According to HSE06@PBE, an ultrathin sheet of tungsten ditelluride (two layers, turned 180°, Te over W) has an electron affinity of 3.3 eV.